{"formula": "cesium sodium platinum arsenide (CsNaPtAs2)", "sg": "C2/c", "case": "neutral point defect V_Na, 30 atoms per supercell, pure elements as reference", "xc": "r2SCAN+D3(BJ)-ATM", "remark": "doubtful: it includes the strain energy of another functional's geometry", "formation energy [eV]": 1.55}
{"formula": "lithium lutetium nickel germanide (LiLuNiGe)", "sg": "F-43m", "case": "(110) surface plane, 6.5 Å slab", "xc": "HLE16", "WF [eV]": 2.72}
{"formula": "Cd2OS", "sg": "Pnma", "case": "neutral point defect V_Cd (4-fold site), 32 atoms/cell", "xc": "DD-r2SCANH", "calculated HOMO-LUMO gap [eV]": 0.000, "maximum local spin moment [μ_B]": 0.156}
{"formula": "cobalt nitride (Co8N)", "sg": "Fm-3m", "xc": "MACE-MPA-0 (machine-learned potential)", "min. optical phonon freq. at Γ (imag. as negative) [cm⁻¹]": 104.0}